Computed values

compound; symmetry; theory; refractive index at long wavelengths; electronic permittivity; refractive index at 589 nm; Abbe number; onset of direct absorption at 1 per μm [eV]; theoretical onset above band gap [eV]
scandium chromium oxide ScCrO₃; P2₁3; r2SCAN+U shifted to the HSE06 gap; 2.10; 4.42; 2.15; 31; 4.50; 0.02